Relaxed structures from a DFT study of these cases, among others:
- the reaction 1/2 O2(g) → O(surface) on initially bare 4H-SiC(11-20), after adsorbing 0.9 O per nm²
- the reaction O(g) → O(surface) on initially bare 4H-SiC(11-20), after adsorbing 0.9 O per nm²
- the reaction H2O(g) → O(surface) + H2(g) on initially bare 4H-SiC(11-20), after adsorbing 0.9 O per nm²
- the removal of one surface atom as Si(g) on initially bare 4H-SiC(11-20), after adsorbing 0.9 O per nm²
- the removal of one surface atom as SiO(g) on initially bare 4H-SiC(11-20), after adsorbing 0.9 O per nm²
- the removal of one surface atom as Si(g) on bare 4H-SiC(11-20)
- the reaction 1/2 O2(g) → O(surface) on initially bare 4H-SiC(11-20), after adsorbing 3.7 O per nm²
- the reaction O(g) → O(surface) on initially bare 4H-SiC(11-20), after adsorbing 3.7 O per nm²

They can include metastable forms and reference structures, such as a clean host or a free molecule. Learned potentials proposed many of the starting structures, and made any amorphous part.

The surface at one coverage (C56O32Si56, net moment 2.1 μB), relaxed in r2SCAN+rVV10 with the first 48 atoms held:
144
Lattice="10.6518 0 0 0 10.0683 0 0 0 29" pbc="T T F"
C 5.323 3.176 2
C 10.648 3.176 2
C 0.009 8.21 2
C 5.334 8.21 2
C 3.58 0.685 2.093
C 8.906 0.686 2.093
C 1.751 5.72 2.093
C 7.077 5.72 2.093
Si 0.177 4.915 2.233
Si 5.503 4.915 2.233
Si 5.154 9.95 2.233
Si 10.48 9.95 2.233
Si 3.742 2.418 2.278
Si 9.068 2.418 2.278
Si 1.589 7.452 2.278
Si 6.915 7.453 2.278
Si 2.654 0.008 3.533
Si 7.98 0.009 3.532
C 0.896 0.635 3.545
C 6.222 0.635 3.545
Si 0.884 2.519 3.497
Si 6.21 2.519 3.497
Si 2.677 5.043 3.533
Si 8.003 5.043 3.533
C 4.435 5.669 3.545
C 9.761 5.669 3.545
Si 4.447 7.553 3.497
Si 9.773 7.553 3.497
C 2.646 3.164 3.559
C 7.971 3.164 3.558
C 2.685 8.198 3.559
C 8.011 8.198 3.559
C 3.536 0.614 5.109
C 8.862 0.615 5.109
Si 3.553 2.506 5.117
Si 8.879 2.507 5.117
C 0.009 3.133 5.095
C 5.335 3.133 5.095
Si 0.018 5.021 5.114
Si 5.344 5.021 5.114
C 1.795 5.648 5.109
C 7.121 5.649 5.109
Si 1.778 7.54 5.117
Si 7.104 7.542 5.118
C 5.322 8.167 5.095
C 10.648 8.167 5.095
Si 5.313 10.055 5.114
Si 10.639 10.055 5.114
Si 2.692 4.983 6.592
Si 8.016 4.983 6.597
C 4.445 5.646 6.624
C 9.767 5.648 6.626
Si 4.441 7.557 6.605
Si 9.762 7.558 6.607
C 2.678 8.204 6.604
C 8.001 8.199 6.616
Si 2.657 0.023 6.685
Si 7.981 0.02 6.688
C 0.861 0.631 6.685
C 6.188 0.628 6.691
Si 0.851 2.514 6.676
Si 6.177 2.511 6.678
C 2.651 3.109 6.658
C 7.976 3.108 6.659
Si 0.023 5.02 8.129
Si 5.354 5.01 8.126
C 1.786 5.596 8.055
C 7.12 5.588 8.074
Si 1.765 7.492 8.051
Si 7.1 7.483 8.076
C 0.016 8.195 8.12
C 5.35 8.191 8.118
Si 10.64 0.016 8.249
Si 5.318 0.011 8.261
C 3.488 0.596 8.336
C 8.807 0.592 8.341
Si 3.458 2.602 8.304
Si 8.777 2.596 8.306
C 5.266 3.136 8.286
C 10.585 3.144 8.285
C 2.23 5.201 9.443
C 7.559 5.175 9.461
O 4.814 5.794 9.459
O 10.154 5.803 9.478
Si 4.502 7.396 9.546
C 7.705 3.636 9.61
C 2.379 3.658 9.603
Si 9.84 7.409 9.571
C 2.673 7.734 9.625
C 8.005 7.709 9.665
C 0.901 0.58 9.902
C 6.22 0.561 9.945
Si 0.82 2.603 9.899
Si 6.133 2.604 9.929
Si 2.636 9.801 9.856
Si 7.96 9.802 9.881
C 7.695 6.243 10.347
C 2.361 6.29 10.304
O 5.176 8.033 10.884
O 10.527 8.077 10.896
O 3.645 0.064 11.141
O 8.985 0.089 11.145
O 5.272 3.2 11.193
O 10.621 3.161 11.207
Si 5.219 9.636 11.246
Si 10.567 9.691 11.219
Si 2.472 6.038 12.094
Si 7.781 5.951 12.149
Si 10.528 4.258 12.404
O 3.854 5.239 12.381
Si 5.123 4.246 12.456
O 1.198 5.133 12.538
O 9.156 5.097 12.498
O 6.505 5.067 12.63
O 0.698 9.73 12.641
O 5.919 9.548 12.707
O 2.284 7.494 12.797
O 7.744 7.423 12.858
Si 1.721 8.809 13.517
O 9.087 1.848 13.606
Si 6.946 8.621 13.602
O 4.765 3.337 13.774
O 6.824 2.313 13.914
O 10.647 3.414 13.876
O 2.964 9.743 13.987
O 8.012 9.687 14.174
C 5.523 2.396 14.331
C 9.852 2.513 14.313
Si 7.659 1.106 14.753
O 6.108 7.9 14.803
O 4.196 6.745 14.875
O 0.938 8.394 14.903
C 4.836 7.711 15.159
C 5.225 1.509 15.295
Si 3.342 9.893 15.556
O 6.273 0.738 15.672
C 9.771 2.237 15.817
O 4.024 1.264 15.875
O 4.386 8.707 15.95
O 8.651 1.552 16.038
C 0.833 9.09 16.068
O 1.951 9.786 16.409
O 10.579 2.59 16.614
O 10.508 9.081 16.736
